DFT results

- SrPd(SO4)2 in R-3: r2SCAN largest spin moment within a sphere 1.41 μB
- Ca<sub>2</sub>MgSr<sub>5</sub> in Pbam: r2SCAN mean Bader charge (Sr) 0.82 e, mean Bader charge (Ca) -1.02 e, mean Bader charge (Mg) -2.08 e
- Ag<sub>2</sub>CaY in P4/mmm: r2SCAN unscreened plasma energy of free electrons 5.55 eV, lowest plasmon 10.48 eV, plasmonic quality −ε1/ε2 at 633 nm 0.53, sunlight absorbed by an opaque piece 35 %, daylight through a 10 nm film 52 %, width of hyperbolic range 0.00 eV
- C<sub>3</sub>MoY<sub>3</sub> in Cmcm: r2SCAN field gradient Vzz (Mo) 20.7 ×10²¹ V/m², field gradient's asymmetry (Mo) 0.81, quadrupole coupling size (Mo) 11.0 MHz, highest NQR line (Mo) 3.00 MHz